Within DFT (PBE), Si-site B (site 2 of 4) in O2 Si1 (P1) (substituted fraction x = 1/8) is found to have a net spin moment of the cell of 1 μB and a largest spin moment on one atom of 0.143 μB.

Ru-site Ag (site 1 of 2) in ordered W0.5Mo0.5Ru3 (P-6m2) (with 5.56% silver) was studied in DFT (PBEsol), where its density of states within about 0.4 eV of the Fermi level equals 0.884 states/eV per atom.